DFT results

## pristine platinum (111) surface, one impact of a neutral 6.8 eV Xe atom, 30° off-normal incidence, aimed along a line 1.38 Å from one top-layer Pt atom and 1.12 Å from another, substrate temperature 0 K, depths relative to the highest substrate atom, negative above it
r²SCAN molecular dynamics results
remark: one trajectory, not a mean
depth of the projectile at t = 123.2 fs: -1.83 Å
depth of the projectile at t = 153.2 fs: -2.07 Å
depth of the projectile at t = 212.2 fs: -2.89 Å
depth of the projectile at t = 241.1 fs: -3.33 Å
depth of the projectile at t = 270.2 fs: -3.76 Å
depth of the projectile at t = 328.8 fs: -4.61 Å

## graphite(0001) surface, one impact of a neutral 5 eV Ar atom, 60° off-normal incidence, aimed along a line 1.62 Å from one top-layer C atom and 0.99 Å from another, substrate temperature 0 K, depths relative to the highest substrate atom, negative above it
r²SCAN molecular dynamics results
remark: one trajectory, not a mean
depth of the projectile at t = 88.4 fs: -2.38 Å
depth of the projectile at t = 104 fs: -2.58 Å
depth of the projectile at t = 119.6 fs: -2.81 Å
depth of the projectile at t = 150.7 fs: -3.33 Å
depth of the projectile at t = 166.3 fs: -3.60 Å

## bare W(110), one impact of a neutral 25 eV Ar atom, incident along the normal, on a line that passes 0.87 Å from W at the top and 0.84 Å from W 2.1 Å below the top, slab at 0 K, depths below the host's highest atom, negative above it
r²SCAN molecular dynamics results
remark: one trajectory, not a mean
depth of the projectile at t = 1.2 fs: -4.17 Å
depth of the projectile at t = 7.1 fs: -3.52 Å
depth of the projectile at t = 13 fs: -2.87 Å
depth of the projectile at t = 19 fs: -2.22 Å
depth of the projectile at t = 25.3 fs: -1.58 Å
depth of the projectile at t = 30 fs: -1.24 Å

## Si(100)-(2×1) with Cl-saturated dimers (1 Cl on each dimer Si), one impact of a neutral 50 eV Ar atom, incident along the normal, on a line that passes 1.91 Å from Si 1.2 Å below the top and 0.14 Å from Si 2.5 Å below the top, slab at 0 K, at the moment of the greatest force on the projectile
r²SCAN molecular dynamics results
remark: the slab is thin for this impact; one trajectory, not a mean
projectile depth coordinate measured from the host's highest atom (positive into the solid): 1.28 Å